Relaxed structures from a DFT study of the reaction OH* + H2O2 → OOH* + H2O (surface group's replacement) on hydroxylated β-Ga2O3(010), with 5.8 terminal OH and 5.8 bridging OH per nm²

They can include metastable forms and reference structures, such as a clean host or a free molecule. Learned potentials proposed many of the starting structures, and made any amorphous part.

A slab (Ga48H32O89), relaxed in r2SCAN+rVV10 with the first 64 atoms held:
169
Lattice="11.595 0 0 -2.9132 11.8541 0 0 0 25" pbc="T T F"
H 0.086 2.013 6
H 5.876 2.017 6.003
H 3.481 5.823 6.08
H 9.279 5.826 6.08
H 0.776 6.104 6.14
H 6.575 6.106 6.142
H 3.143 9.469 6.338
H 8.938 9.467 6.337
O 2.661 6.245 6.365
O 8.458 6.245 6.366
O -0.102 5.953 6.536
O 5.697 5.956 6.538
O 2.764 10.25 6.752
O 8.56 10.249 6.75
O -0.211 1.915 6.909
O 5.583 1.913 6.912
H -0.789 7.461 7.335
H 5.008 7.463 7.335
H 4.661 0.448 7.402
H 10.461 0.448 7.402
H -1.98 11.414 7.382
H 3.818 11.414 7.382
H 4.384 3.201 7.571
H 10.173 3.206 7.567
Ga 0.117 4.928 8.009
Ga 5.914 4.929 8.009
Ga 2.827 6.977 7.999
Ga 8.624 6.977 8
O 1.466 0.061 8.066
O 7.263 0.061 8.067
O -1.32 7.886 8.054
O 4.477 7.888 8.054
O 1.3 11.826 8.139
O 7.098 11.827 8.137
O 1.547 3.789 8.156
O 7.344 3.789 8.156
O 4.306 3.982 8.152
O 10.102 3.982 8.155
O 1.374 8.075 8.207
O 7.172 8.075 8.207
Ga 1.709 9.922 8.244
Ga 7.506 9.922 8.243
Ga 1.116 1.959 8.26
Ga 6.912 1.959 8.261
Ga 2.921 4.041 9.534
Ga 8.717 4.042 9.535
Ga 4.236 1.048 9.645
Ga 10.034 1.049 9.644
O 2.686 2.036 9.598
O 8.483 2.036 9.598
O 0.06 5.902 9.586
O 5.857 5.903 9.587
O 2.857 5.961 9.554
O 8.654 5.961 9.555
Ga -0.029 7.827 9.558
Ga 5.768 7.827 9.558
O 0.17 9.835 9.603
O 5.967 9.835 9.604
Ga -1.381 10.825 9.586
Ga 4.416 10.825 9.586
O 2.834 9.941 9.747
O 8.632 9.941 9.747
O 0.026 1.931 9.768
O 5.823 1.93 9.769
O 4.149 3.98 11.048
O 9.947 3.978 11.047
O -1.293 7.88 11.04
O 4.505 7.879 11.041
O 1.541 3.847 11.134
O 7.339 3.849 11.133
Ga -0.035 4.837 11.068
Ga 5.761 4.838 11.069
Ga 2.897 7.003 11.074
Ga 8.695 7.002 11.074
O 1.329 8.015 11.139
O 7.127 8.013 11.139
O 4.274 0.05 11.191
O 10.072 0.047 11.186
Ga 1.331 1.868 11.22
Ga 7.128 1.87 11.219
Ga 1.548 9.993 11.209
Ga 7.346 9.991 11.211
O -1.402 11.813 11.157
O 4.397 11.815 11.154
Ga 2.982 4.044 12.564
Ga 8.781 4.044 12.562
O 0.045 5.9 12.57
O 5.848 5.899 12.571
O 2.812 5.962 12.593
O 8.614 5.961 12.595
Ga -0.129 7.817 12.566
Ga 5.671 7.814 12.568
O 0.088 9.801 12.65
O 5.887 9.797 12.647
Ga 4.354 1.064 12.739
Ga 10.152 1.065 12.729
O 0.175 1.92 12.744
O 5.969 1.925 12.74
O 2.777 2.059 12.659
O 8.574 2.061 12.656
O 2.704 9.942 12.742
O 8.503 9.938 12.743
Ga -1.483 10.814 12.713
Ga 4.319 10.808 12.704
O 4.288 4.013 14.002
O 10.088 4.001 14.002
O -1.416 7.848 14.022
O 4.384 7.841 14.021
Ga 0.081 4.888 14.087
Ga 5.878 4.892 14.093
Ga 2.797 6.959 14.14
Ga 8.595 6.959 14.141
O 10.064 0.029 14.247
O 1.638 3.91 14.169
O 7.436 3.91 14.172
O 1.24 7.944 14.16
O 7.038 7.943 14.163
Ga 1.433 9.963 14.222
Ga 7.237 9.954 14.228
O 4.366 11.83 14.248
O 4.269 0.035 14.266
Ga 1.418 1.895 14.259
Ga 7.206 1.897 14.252
O -1.434 11.823 14.267
Ga 3.215 3.992 15.522
Ga 9.004 3.988 15.515
Ga -0.298 7.847 15.53
Ga 5.489 7.85 15.539
O 0.026 1.967 15.642
O 5.808 1.978 15.62
O 2.783 2.163 15.631
O 8.575 2.152 15.633
O 0.103 5.948 15.609
O 5.898 5.951 15.615
O 0.05 9.695 15.593
O 5.834 9.697 15.587
O 2.855 5.891 15.68
O 8.655 5.885 15.677
O 2.764 9.87 15.697
O 8.534 9.879 15.73
Ga 4.217 1.026 15.839
Ga 10.016 1.025 15.808
Ga -1.41 10.789 15.808
Ga 4.39 10.809 15.788
H -0.039 2.747 16.225
H 5.808 2.709 16.261
H -0.35 5.464 16.338
H 5.443 5.465 16.344
H 3.372 6.398 16.37
H 9.182 6.39 16.362
H 2.235 10.132 16.474
H 8.001 10.286 16.454
O 4.523 4.047 16.883
O 10.325 4.034 16.868
O -1.347 7.517 17.024
O 4.445 7.535 17.035
O 4.322 0.043 17.348
O 7.303 11.844 17.274
O 4.485 11.712 17.381
H -1.716 8.295 17.451
H 4.13 8.319 17.499
O -1.29 11.505 17.452
H 0.79 0.052 17.731
H 6.429 11.686 17.673
H 0.501 11.758 17.682
H 4.212 4.042 17.792
H 10.024 3.995 17.779
H 2.848 11.257 18.205
O 3.725 10.813 18.268

A slab (Ga48H32O89), relaxed in r2SCAN+rVV10 with the first 64 atoms held:
169
Lattice="11.595 0 0 -2.9132 11.8541 0 0 0 25" pbc="T T F"
H 0.086 2.013 6
H 5.876 2.017 6.003
H 3.481 5.823 6.08
H 9.279 5.826 6.08
H 0.776 6.104 6.14
H 6.575 6.106 6.142
H 3.143 9.469 6.338
H 8.938 9.467 6.337
O 2.661 6.245 6.365
O 8.458 6.245 6.366
O -0.102 5.953 6.536
O 5.697 5.956 6.538
O 2.764 10.25 6.752
O 8.56 10.249 6.75
O -0.211 1.915 6.909
O 5.583 1.913 6.912
H -0.789 7.461 7.335
H 5.008 7.463 7.335
H 4.661 0.448 7.402
H 10.461 0.448 7.402
H -1.98 11.414 7.382
H 3.818 11.414 7.382
H 4.384 3.201 7.571
H 10.173 3.206 7.567
Ga 0.117 4.928 8.009
Ga 5.914 4.929 8.009
Ga 2.827 6.977 7.999
Ga 8.624 6.977 8
O 1.466 0.061 8.066
O 7.263 0.061 8.067
O -1.32 7.886 8.054
O 4.477 7.888 8.054
O 1.3 11.826 8.139
O 7.098 11.827 8.137
O 1.547 3.789 8.156
O 7.344 3.789 8.156
O 4.306 3.982 8.152
O 10.102 3.982 8.155
O 1.374 8.075 8.207
O 7.172 8.075 8.207
Ga 1.709 9.922 8.244
Ga 7.506 9.922 8.243
Ga 1.116 1.959 8.26
Ga 6.912 1.959 8.261
Ga 2.921 4.041 9.534
Ga 8.717 4.042 9.535
Ga 4.236 1.048 9.645
Ga 10.034 1.049 9.644
O 2.686 2.036 9.598
O 8.483 2.036 9.598
O 0.06 5.902 9.586
O 5.857 5.903 9.587
O 2.857 5.961 9.554
O 8.654 5.961 9.555
Ga -0.029 7.827 9.558
Ga 5.768 7.827 9.558
O 0.17 9.835 9.603
O 5.967 9.835 9.604
Ga -1.381 10.825 9.586
Ga 4.416 10.825 9.586
O 2.834 9.941 9.747
O 8.632 9.941 9.747
O 0.026 1.931 9.768
O 5.823 1.93 9.769
O 4.149 3.98 11.048
O 9.947 3.978 11.048
O -1.293 7.88 11.04
O 4.504 7.879 11.04
O 1.541 3.847 11.134
O 7.34 3.849 11.131
Ga -0.036 4.837 11.068
Ga 5.762 4.838 11.069
Ga 2.897 7 11.075
Ga 8.694 7.004 11.073
O 1.329 8.013 11.14
O 7.127 8.015 11.139
O 4.275 0.045 11.184
O 10.072 0.049 11.187
Ga 1.331 1.867 11.22
Ga 7.13 1.869 11.218
Ga 1.551 9.989 11.211
Ga 7.346 9.993 11.211
O -1.401 11.812 11.16
O 4.395 11.813 11.159
Ga 2.982 4.043 12.562
Ga 8.78 4.046 12.562
O 0.048 5.9 12.569
O 5.845 5.901 12.57
O 2.812 5.962 12.597
O 8.613 5.963 12.592
Ga -0.129 7.816 12.565
Ga 5.67 7.818 12.566
O 5.886 9.801 12.648
Ga 4.356 1.069 12.719
Ga 10.151 1.065 12.731
O 0.175 1.917 12.743
O 5.972 1.926 12.738
O 2.777 2.059 12.657
O 8.574 2.06 12.658
O 0.089 9.798 12.65
O 2.707 9.936 12.745
O 8.504 9.943 12.744
Ga -1.479 10.815 12.721
Ga 4.317 10.814 12.717
O 4.287 4.008 14
O 10.089 4.009 14
O -1.415 7.845 14.02
O 4.385 7.843 14.022
Ga 0.083 4.891 14.088
Ga 5.876 4.89 14.089
Ga 2.8 6.96 14.144
Ga 8.595 6.957 14.139
O 4.271 0.027 14.236
O 1.638 3.907 14.175
O 7.438 3.917 14.164
O 1.241 7.943 14.165
O 7.04 7.943 14.161
Ga 1.432 9.955 14.223
Ga 7.24 9.959 14.228
O 10.059 0.032 14.252
Ga 1.409 1.892 14.261
Ga 7.211 1.902 14.255
O -1.43 11.823 14.278
O 4.35 11.829 14.271
Ga 3.208 3.989 15.52
Ga 9.009 3.995 15.516
Ga -0.303 7.849 15.533
Ga 5.503 7.853 15.532
O 0.016 1.972 15.636
O 5.819 2.004 15.625
O 2.783 2.153 15.632
O 8.579 2.166 15.631
O 5.901 5.949 15.611
O 0.108 5.952 15.609
O 0.042 9.697 15.596
O 5.84 9.7 15.581
O 2.863 5.886 15.68
O 8.654 5.889 15.679
O 2.746 9.87 15.714
O 8.544 9.874 15.723
Ga 4.227 1.036 15.78
Ga 10.006 1.026 15.816
Ga -1.401 10.802 15.832
Ga 4.39 10.801 15.815
H -0.041 2.747 16.226
H 5.71 2.807 16.175
H -0.343 5.466 16.339
H 5.468 5.483 16.361
H 3.382 6.381 16.375
H 9.184 6.396 16.363
H 2.212 10.103 16.498
H 8.004 10.255 16.452
O 4.523 4.033 16.871
O 10.333 4.043 16.867
O -1.352 7.512 17.025
O 4.469 7.523 17.032
O 1.526 11.815 17.239
O 10.218 0.004 17.288
H -1.716 8.288 17.461
H 4.168 8.294 17.519
O -1.416 11.54 17.475
O 4.546 11.513 17.454
H 6.634 0.078 17.729
H 4.26 3.713 17.739
H 6.431 11.707 17.692
H -2.309 11.847 17.695
H 10.036 4.015 17.78
H 2.871 0.396 18.194
O 3.796 0.732 18.312

A slab (Ga48H32O89), relaxed in r2SCAN+rVV10 with the first 64 atoms held:
169
Lattice="11.595 0 0 -2.9132 11.8541 0 0 0 25" pbc="T T F"
H 0.086 2.013 6
H 5.876 2.017 6.003
H 3.481 5.823 6.08
H 9.279 5.826 6.08
H 0.776 6.104 6.14
H 6.575 6.106 6.142
H 3.143 9.469 6.338
H 8.938 9.467 6.337
O 2.661 6.245 6.365
O 8.458 6.245 6.366
O -0.102 5.953 6.536
O 5.697 5.956 6.538
O 2.764 10.25 6.752
O 8.56 10.249 6.75
O -0.211 1.915 6.909
O 5.583 1.913 6.912
H -0.789 7.461 7.335
H 5.008 7.463 7.335
H 4.661 0.448 7.402
H 10.461 0.448 7.402
H -1.98 11.414 7.382
H 3.818 11.414 7.382
H 4.384 3.201 7.571
H 10.173 3.206 7.567
Ga 0.117 4.928 8.009
Ga 5.914 4.929 8.009
Ga 2.827 6.977 7.999
Ga 8.624 6.977 8
O 1.466 0.061 8.066
O 7.263 0.061 8.067
O -1.32 7.886 8.054
O 4.477 7.888 8.054
O 1.3 11.826 8.139
O 7.098 11.827 8.137
O 1.547 3.789 8.156
O 7.344 3.789 8.156
O 4.306 3.982 8.152
O 10.102 3.982 8.155
O 1.374 8.075 8.207
O 7.172 8.075 8.207
Ga 1.709 9.922 8.244
Ga 7.506 9.922 8.243
Ga 1.116 1.959 8.26
Ga 6.912 1.959 8.261
Ga 2.921 4.041 9.534
Ga 8.717 4.042 9.535
Ga 4.236 1.048 9.645
Ga 10.034 1.049 9.644
O 2.686 2.036 9.598
O 8.483 2.036 9.598
O 0.06 5.902 9.586
O 5.857 5.903 9.587
O 2.857 5.961 9.554
O 8.654 5.961 9.555
Ga -0.029 7.827 9.558
Ga 5.768 7.827 9.558
O 0.17 9.835 9.603
O 5.967 9.835 9.604
Ga -1.381 10.825 9.586
Ga 4.416 10.825 9.586
O 2.834 9.941 9.747
O 8.632 9.941 9.747
O 0.026 1.931 9.768
O 5.823 1.93 9.769
O 9.947 3.979 11.048
O -1.294 7.881 11.038
O 4.507 7.88 11.042
O 1.543 3.848 11.137
O 7.337 3.848 11.132
O 4.152 3.978 11.053
Ga -0.034 4.838 11.07
Ga 5.762 4.843 11.075
Ga 2.897 7.007 11.064
Ga 8.696 7.002 11.073
O 1.328 8.015 11.135
O 7.128 8.012 11.141
O 4.276 0.049 11.188
O 10.073 0.048 11.187
Ga 1.328 1.873 11.223
Ga 7.127 1.869 11.218
Ga 1.544 9.992 11.208
Ga 7.348 9.992 11.215
O -1.403 11.818 11.156
O 4.393 11.815 11.155
Ga 2.992 4.043 12.574
Ga 8.781 4.044 12.562
O 0.046 5.901 12.571
O 5.842 5.897 12.585
O 2.817 5.961 12.578
O 8.611 5.961 12.592
Ga -0.134 7.821 12.566
Ga 5.674 7.815 12.569
O 0.083 9.811 12.642
O 5.892 9.795 12.648
Ga 4.35 1.063 12.73
Ga 10.157 1.064 12.731
O 5.965 1.927 12.75
O 2.778 2.062 12.662
O 8.574 2.054 12.653
O 2.702 9.938 12.737
Ga -1.484 10.823 12.716
Ga 4.32 10.802 12.704
O 0.18 1.92 12.751
O 8.503 9.944 12.75
O 4.288 3.999 14.029
O 10.089 4.001 14.001
O -1.428 7.855 14.016
O 4.382 7.863 14.022
Ga 0.08 4.891 14.09
Ga 5.878 4.877 14.106
Ga 2.785 6.993 14.095
Ga 8.591 6.956 14.138
O 1.219 7.955 14.133
Ga 7.216 1.885 14.236
O 1.635 3.907 14.184
O 7.44 3.905 14.156
O 7.035 7.943 14.173
Ga 1.426 9.965 14.215
Ga 7.238 9.959 14.238
O 4.276 0.038 14.256
O 10.072 0.032 14.252
Ga 1.434 1.901 14.27
O -1.423 11.834 14.271
O 4.378 11.807 14.252
Ga 3.194 4.034 15.55
Ga 8.998 3.993 15.511
Ga 5.491 7.839 15.537
Ga -0.316 7.854 15.529
O 2.838 2.18 15.634
O 8.584 2.157 15.62
O 2.808 5.933 15.615
O 5.893 5.941 15.626
O 0.084 5.959 15.605
O 0.044 9.696 15.589
O 5.842 9.69 15.607
O 0.046 1.958 15.662
O 5.9 1.971 15.738
O 8.642 5.884 15.673
O 2.748 9.837 15.691
O 8.539 9.902 15.741
Ga 4.257 1.033 15.823
Ga 10.02 1.029 15.812
Ga -1.401 10.806 15.817
Ga 4.376 10.769 15.799
H -0.026 2.743 16.237
H -0.365 5.473 16.336
H 5.42 5.457 16.346
H 3.287 6.456 16.316
H 6.461 1.594 16.449
H 9.165 6.396 16.36
H 2.213 10.118 16.459
H 8.003 10.299 16.467
O 10.321 4.032 16.862
O -1.381 7.52 17.011
O 4.286 7.659 16.993
O 4.227 4.361 17.073
O 4.43 0.03 17.315
O 4.376 11.83 17.271
O 7.282 11.852 17.283
H -1.758 8.292 17.442
O -1.235 11.535 17.45
H 4.569 3.57 17.5
H 0.868 0.119 17.737
H 0.629 11.739 17.691
H 6.416 11.723 17.698
H 10.025 4.029 17.776
H 3.55 11.705 17.762
H 4.603 6.134 18.096
O 5.018 7.015 18.092

A slab (Ga48H32O89), relaxed in r2SCAN+rVV10 with the first 64 atoms held:
169
Lattice="11.595 0 0 -2.9132 11.8541 0 0 0 25" pbc="T T F"
H 0.086 2.013 6
H 5.876 2.017 6.003
H 3.481 5.823 6.08
H 9.279 5.826 6.08
H 0.776 6.104 6.14
H 6.575 6.106 6.142
H 3.143 9.469 6.338
H 8.938 9.467 6.337
O 2.661 6.245 6.366
O 8.458 6.245 6.366
O -0.102 5.953 6.536
O 5.697 5.956 6.538
O 2.764 10.25 6.752
O 8.56 10.249 6.75
O -0.211 1.915 6.909
O 5.583 1.913 6.912
H -0.789 7.461 7.334
H 5.008 7.463 7.335
H 4.661 0.448 7.402
H 10.461 0.448 7.402
H -1.98 11.414 7.382
H 3.818 11.414 7.382
H 4.384 3.201 7.571
H 10.173 3.206 7.567
Ga 0.117 4.928 8.009
Ga 5.914 4.929 8.009
Ga 2.827 6.977 7.999
Ga 8.624 6.977 8
O 1.466 0.061 8.066
O 7.262 0.062 8.067
O -1.32 7.886 8.054
O 4.476 7.888 8.054
O 1.3 11.826 8.138
O 7.098 11.827 8.137
O 1.547 3.789 8.156
O 7.344 3.789 8.156
O 4.306 3.982 8.152
O 10.102 3.982 8.155
O 1.374 8.075 8.206
O 7.172 8.075 8.206
Ga 1.709 9.922 8.244
Ga 7.506 9.922 8.244
Ga 1.116 1.959 8.26
Ga 6.912 1.959 8.261
Ga 2.921 4.041 9.534
Ga 8.717 4.042 9.535
Ga 4.236 1.048 9.644
Ga 10.034 1.049 9.644
O 2.686 2.036 9.598
O 8.483 2.036 9.598
O 0.06 5.902 9.586
O 5.857 5.903 9.587
O 2.857 5.961 9.554
O 8.654 5.961 9.554
Ga -0.03 7.827 9.558
Ga 5.768 7.827 9.558
O 0.17 9.834 9.603
O 5.967 9.835 9.604
Ga -1.381 10.825 9.586
Ga 4.416 10.825 9.586
O 2.834 9.941 9.747
O 8.632 9.941 9.747
O 0.026 1.931 9.768
O 5.823 1.93 9.769
O 9.945 3.975 11.049
O -1.293 7.881 11.039
O 4.505 7.874 11.041
O 7.335 3.847 11.133
O 1.545 3.852 11.136
O 4.15 3.986 11.053
Ga -0.037 4.835 11.068
Ga 5.763 4.848 11.082
Ga 2.895 6.999 11.073
Ga 8.697 7.004 11.07
O 1.328 8.011 11.134
O 7.128 8.011 11.14
O 4.273 0.049 11.186
O 10.076 0.05 11.187
Ga 1.331 1.875 11.221
Ga 7.126 1.866 11.219
Ga 1.548 9.992 11.204
Ga 7.345 9.993 11.211
O -1.404 11.818 11.155
O 4.395 11.811 11.16
Ga 8.774 4.043 12.562
Ga 2.99 4.05 12.574
O 0.046 5.895 12.569
O 5.845 5.896 12.597
O 2.82 5.971 12.602
O 8.612 5.96 12.586
Ga -0.125 7.813 12.562
Ga 5.674 7.813 12.562
O 0.084 9.807 12.639
O 5.895 9.795 12.643
Ga 4.346 1.066 12.727
Ga 10.158 1.076 12.723
O 0.18 1.93 12.747
O 2.775 2.065 12.655
O 8.57 2.056 12.655
O 2.704 9.934 12.73
O 8.505 9.939 12.743
Ga -1.483 10.819 12.711
Ga 4.32 10.806 12.719
O 5.966 1.92 12.751
O 4.284 3.993 14.019
O 10.084 4.006 14.002
O -1.422 7.852 14.012
O 4.402 7.868 14.028
Ga 0.079 4.889 14.091
Ga 5.867 4.881 14.128
Ga 2.805 7.007 14.125
Ga 8.601 6.951 14.132
O 1.222 7.946 14.136
O 4.266 0.037 14.248
O 10.082 0.044 14.241
Ga 7.21 1.872 14.242
O 1.635 3.908 14.191
O 7.432 3.908 14.162
O 7.05 7.942 14.172
Ga 1.419 9.967 14.199
Ga 7.244 9.976 14.224
Ga 1.43 1.896 14.264
O -1.43 11.828 14.265
O 4.376 11.795 14.276
Ga 3.194 4.006 15.544
Ga 8.985 3.993 15.508
Ga -0.313 7.852 15.525
Ga 5.553 7.857 15.514
O 2.828 2.155 15.62
O 8.579 2.158 15.619
O 2.825 5.932 15.643
O 0.086 5.956 15.609
O 0.045 9.695 15.589
O 5.866 9.719 15.582
O 2.743 9.82 15.637
O 0.043 1.955 15.663
O 5.895 1.964 15.736
O 5.839 5.935 15.657
O 8.628 5.888 15.673
O 8.542 9.907 15.738
Ga 4.257 1.021 15.82
Ga 10.014 1.031 15.803
Ga 4.372 10.74 15.843
Ga -1.397 10.809 15.815
H -0.031 2.744 16.232
H -0.369 5.47 16.336
H 6.457 1.574 16.443
H 5.338 5.441 16.367
H 3.272 6.369 16.397
H 9.158 6.396 16.356
H 2.225 9.987 16.443
H 7.999 10.296 16.461
O 10.309 4.038 16.859
O 4.249 4.317 17.031
O -1.382 7.527 17.008
O 4.603 7.633 17.121
O 7.251 0.009 17.276
O 10.161 0.012 17.288
O 4.429 0.052 17.332
H 4.636 3.529 17.422
H -1.763 8.309 17.416
O -1.24 11.527 17.454
H 0.881 0.153 17.72
O 4.197 8.914 17.686
H 3.49 11.746 17.734
H 0.627 11.755 17.702
H 6.37 11.783 17.693
H 10.014 4.022 17.773
H 4.831 9.002 18.41

A slab (Ga48H32O89), relaxed in r2SCAN+rVV10 with the first 64 atoms held:
169
Lattice="11.595 0 0 -2.9132 11.8541 0 0 0 25" pbc="T T F"
H 0.086 2.013 6
H 5.876 2.017 6.003
H 3.481 5.823 6.08
H 9.279 5.826 6.08
H 0.776 6.104 6.14
H 6.575 6.106 6.142
H 3.143 9.469 6.338
H 8.938 9.467 6.337
O 2.661 6.245 6.366
O 8.458 6.245 6.366
O -0.102 5.953 6.536
O 5.697 5.956 6.538
O 2.764 10.25 6.752
O 8.56 10.249 6.75
O -0.211 1.915 6.909
O 5.583 1.913 6.912
H -0.789 7.461 7.334
H 5.008 7.463 7.335
H 4.661 0.448 7.402
H 10.461 0.448 7.402
H -1.98 11.414 7.382
H 3.818 11.414 7.382
H 4.384 3.201 7.571
H 10.173 3.206 7.567
Ga 0.117 4.928 8.009
Ga 5.914 4.929 8.009
Ga 2.827 6.977 7.999
Ga 8.624 6.977 8
O 1.466 0.061 8.066
O 7.262 0.062 8.067
O -1.32 7.886 8.054
O 4.476 7.888 8.054
O 1.3 11.826 8.138
O 7.098 11.827 8.137
O 1.547 3.789 8.156
O 7.344 3.789 8.156
O 4.306 3.982 8.152
O 10.102 3.982 8.155
O 1.374 8.075 8.206
O 7.172 8.075 8.206
Ga 1.709 9.922 8.244
Ga 7.506 9.922 8.244
Ga 1.116 1.959 8.26
Ga 6.912 1.959 8.261
Ga 2.921 4.041 9.534
Ga 8.717 4.042 9.535
Ga 4.236 1.048 9.644
Ga 10.034 1.049 9.644
O 2.686 2.036 9.598
O 8.483 2.036 9.598
O 0.06 5.902 9.586
O 5.857 5.903 9.587
O 2.857 5.961 9.554
O 8.654 5.961 9.554
Ga -0.03 7.827 9.558
Ga 5.768 7.827 9.558
O 0.17 9.834 9.603
O 5.967 9.835 9.604
Ga -1.381 10.825 9.586
Ga 4.416 10.825 9.586
O 2.834 9.941 9.747
O 8.632 9.941 9.747
O 0.026 1.931 9.768
O 5.823 1.93 9.769
O 9.95 3.97 11.047
Ga 8.7 7.022 11.048
O 1.543 3.86 11.136
O 7.334 3.853 11.126
O 4.143 3.997 11.06
Ga -0.043 4.848 11.086
Ga 5.763 4.85 11.084
Ga 2.903 6.995 11.08
O -1.276 7.878 11.052
O 4.509 7.875 11.064
O 1.337 8.004 11.14
O 7.123 8.013 11.126
O 4.276 0.042 11.187
O 10.064 0.052 11.185
Ga 1.329 1.875 11.213
Ga 7.12 1.872 11.218
Ga 1.555 9.985 11.217
Ga 7.335 9.993 11.195
O -1.394 11.819 11.151
O 4.386 11.815 11.154
O 8.634 5.956 12.543
O 8.558 2.064 12.642
Ga 8.772 4.043 12.558
Ga 2.966 4.065 12.569
O 0.062 5.885 12.608
O 5.843 5.897 12.602
O 2.845 5.995 12.629
Ga -0.087 7.8 12.577
Ga 5.672 7.818 12.59
O 0.107 9.79 12.644
O 5.881 9.809 12.63
Ga 4.342 1.066 12.725
Ga 10.135 1.084 12.718
O 0.158 1.937 12.731
O 5.953 1.923 12.731
O 2.764 2.064 12.659
O 8.502 9.959 12.707
Ga -1.466 10.797 12.694
Ga 4.311 10.817 12.71
O 2.72 9.903 12.753
O 4.254 4.008 14.026
O 10.057 4.006 14.014
O -1.363 7.85 14.025
Ga 5.843 4.89 14.129
Ga 8.653 6.978 14.055
O 7.097 7.955 14.054
O 4.276 0.024 14.241
Ga 1.387 1.874 14.222
Ga 7.193 1.889 14.246
O 1.611 3.91 14.171
O 7.375 3.877 14.154
Ga 0.047 4.897 14.16
Ga 2.864 7.015 14.169
O 4.496 7.805 14.185
O 1.269 7.936 14.2
Ga 1.443 9.95 14.239
Ga 7.237 10.03 14.18
O -1.441 11.803 14.244
O 10.071 0.077 14.255
O 4.339 11.83 14.252
Ga 3.136 3.949 15.506
Ga 8.947 3.994 15.524
O 8.542 5.872 15.507
O 5.833 9.744 15.502
O 5.789 1.958 15.643
O 2.742 2.119 15.63
O 8.578 2.153 15.597
Ga -0.325 7.865 15.585
Ga 5.898 7.856 15.551
O 0.058 9.724 15.587
O 8.581 9.795 15.562
O 0.061 2.007 15.685
O 2.754 5.865 15.67
O 5.762 5.923 15.698
O -0.026 5.95 15.696
O 2.752 9.864 15.75
Ga 4.188 0.997 15.809
Ga 10.02 1.047 15.84
Ga -1.443 10.767 15.794
Ga 4.388 10.801 15.805
H 5.806 2.698 16.267
H 8.157 9.369 16.34
H 5.371 5.411 16.445
H -0.578 5.493 16.389
H 8.186 6.252 16.376
H 0.603 1.767 16.457
H 3.172 6.203 16.469
H 2.215 10.233 16.484
O 4.344 4.1 16.948
O 9.918 4.326 17.054
O 6.99 8.14 17.078
O -1.281 7.871 17.181
O 4.364 0.012 17.307
O 10.276 0.277 17.436
O 4.58 11.582 17.407
O -1.446 11.668 17.354
H 10.184 3.553 17.558
O 7.736 6.999 17.624
H 6.675 0.134 17.714
H 8.646 7.392 17.679
H -2.36 11.715 17.689
H 0.578 11.732 17.709
H 4.076 3.744 17.799
H -0.978 8.582 17.756
H 6.505 11.837 17.785
